First-principles data

Compound & Space group & System & experimental value & Functional & Remark & Result \\
\hline
cubic perovskite SrFeO₃ & - & vanadium on the Fe site, sublattice concentration 1/7 & - & r2SCAN & - & mean density of states in a window of roughly ±0.4 eV centred on EF 0.164 states/eV per atom; spin polarization ratio near the Fermi energy 3.44 %; net spin magnetisation per cell 24.09 μ_B; largest single-site spin moment (m_max) 3.374 μ_B \\
LaYO₃ & #74 & Ca_{La}, sublattice concentration 1/6 & - & DSH & - & theoretical energy separation between the highest filled and lowest empty states 3.066 eV; net spin magnetisation per cell 1 μ_B; largest single-site spin moment (m_max) 0.742 μ_B \\
Ba₂LaRuO₆ & #2 & Lu_{Ba}, dopant: Lu, 12.5% & - & HSE06 & not the ground state; doubtful & theoretical maximum bandgap in the neighbourhood of the Fermi energy 1.147 eV; theoretical energy separation between the highest filled and lowest empty states 1.147 eV; net spin magnetisation per cell 11 μ_B \\
Zn7S4Se3 & R3 & P substituting for Se, 1 in 6 & - & r2SCAN & - & substitutional energy 2.3 eV \\
cubic SnTe & - & Mn_{Sn}, sublattice concentration 1/16 & - & r2SCAN & - & substitutional energy -0.3 eV \\
KScIn₂Br₆ & #146 & Pb_{In} (site 2 of 2), sublattice concentration 1/6 & - & HSE06 & doubtful: it includes the strain energy of another functional's geometry & substitutional energy 1.2 eV \\
ScZr₃Co₈ & #160 & Ti_{Sc}, sublattice concentration 1/4 & - & r2SCAN & - & substitutional energy 0.2 eV \\
ordered Hf₁.₅Ti₀.₅Pd & #99 & neutral V_{Pd} (13-fold site), 24-atom cell, μi = μi(pure element) & - & r2SCAN & - & formation energy 2.6 eV \\
Y₄CSeS₂ & #10 & - & - & BLYP & - & mean density of states in a window of roughly ±0.4 eV centred on EF 0.300 states/eV per atom \\
ZrNbNiP & P21/m & (010) surface, 7.1 Å film & - & PBEsol & - & WF 3.9 eV \\
Hg₃SeTe₂(100) & #119 & 6.8 Å thin film & - & PBEsol & - & E_surf 0.2 J m-2 \\
Te & P3121 & In substituting for Te, 1 in 27 & - & PBEsol & - & substitutional energy -0.2 eV \\
CaRu₂BSi₂ & #123 & - & - & r2SCAN & - & volume per atom 15 Å^3/atom \\
LiErS2 & R-3m & (11-20) surface, 3.9 Å film & - & HSE06 & - & total magnetic moment per atom 0.8 μB/atom \\
Hf4SbAsP2 & P-6m2 & (11-20) surface, 3.7 Å film & - & HSE06 & - & theoretical band gap 0.0 eV \\
Hf₃S₃Se₂Te & #146 & - & - & rVV10 & - & formation energy from the elements -1.4 eV/atom \\
BaPtZn₄ & #51 & - & - & PBEsol & - & mean density of states in a window of roughly ±0.4 eV centred on EF 0.457 states/eV per atom \\
Mn(111) & #223 & 6.6 Å thin film & Mn (I-43m): work function 3.76 eV (photoelectric) & SCAN+rVV10 & doubtful & WF 3.7 eV \\
ordered Al₀.₇₅In₀.₂₅As₀.₂₅Sb₀.₇₅ & #8 & - & - & r2SCAN & - & volume per atom 29 Å^3/atom \\
ScPt₂Zn & #194 & - & - & PET-OMAD-S (machine-learned potential) & - & elastic modulus C44 34.28 GPa; Poisson's ratio νH in the Hill approximation 0.366; longitudinal acoustic velocity (polycrystalline average) 4.081 km s⁻¹; vt (polycrystal) 1.874 km s⁻¹; θD from the mean sound velocity 246.1 K \\
GaAl₂N₃ & #157 & neutral V_{Al} (site 2 of 2), 36-atom cell, μi = μi(pure element) & - & r2SCAN & - & formation energy 9.5 eV \\
Zr2Ti3O5 & C2/m & - & - & PBEsol+DMFT & - & theoretical band gap 0.0 eV \\
CrPd12Bi3 & P4/mmm & neutral Pd-on-Bi antisite (site 2 of 2), 32-atom cell, from the pure elements & - & BEEF-vdW & doubtful: it includes the strain energy of another functional's geometry & formation energy 0.4 eV \\
Ta₅Ga₂C₃ & #166 & - & - & PBEsol & - & mean density of states in a window of roughly ±0.4 eV centred on EF 0.277 states/eV per atom \\
ordered Hf₀.₅Zr₀.₂₅Ti₀.₂₅S₂ & #156 & neutral V_{S} (site 6 of 8), 36-atom simulation cell & - & LDA & doubtful: the moment doesn't fit the electron count, so bands are partly filled on this k-mesh & net spin magnetisation per cell 1.817 μ_B; largest single-site spin moment (m_max) 0.487 μ_B \\
Ta₅NbW₆ & #71 & - & - & PET-MAD-S 1.6 (machine-learned potential) & - & Hill-averaged shear modulus GH 57.98 GPa; E_VRH 157.1 GPa; Poisson's ratio νH in the Hill approximation 0.355; longitudinal acoustic velocity (polycrystalline average) 3.868 km s⁻¹; vt (polycrystal) 1.834 km s⁻¹; θD from the mean sound velocity 239.6 K \\
Ag₂RhBr₆ & #162 & neutral Oᵢ, 27-atom cell, μi = μi(pure element) & - & SevenNet-l3i5 (machine-learned potential) & doubtful: it includes the strain energy of another functional's geometry & formation energy 1.0 eV \\
chalcopyrite CuAlS₂ & #122 & Ge_{Cu}, sublattice concentration 1/10 & - & HSE06 & - & substitutional energy 3.6 eV \\
HfTi₂C₂(112̄0) & #166 & 9.4 Å thin film & - & SOGGA & - & WF 3.2 eV \\
C40 TaGe₂(0001) & - & 4.5 Å thin film & bulk TaGe2 (C40, P6222): band gap 0 eV (a metal, no gap) & PBEsol & - & theoretical band gap 0.0 eV \\
ordered Sn₀.₀₆₂₅Ge₀.₇₅Si₀.₁₈₇₅ & #156 & neutral V_{Ge} (site 5 of 12), 64-atom cell, μi = μi(pure element) & - & PET-OMat-S (machine-learned potential) & - & formation energy 2.5 eV \\
La₅ZnPb₃ & #193 & - & - & vdW-DF3-opt1 & - & theoretical band gap 0.0 eV \\